Computed values

Cl-decorated Σ11 (332)[1-10] STGB of FCC Cu, dopant on Cu site, 3.34 dopant atoms/nm² by r2SCAN (remark: the solute changed the boundary's structure) → shortest Cl-Cu contact 2.38 Å, minimum Cl–Cl separation 2.53 Å, net Bader charge of the Cl solute atom -0.47 e, increase in normal expansion over the pure, solute-free grain boundary 0.20 Å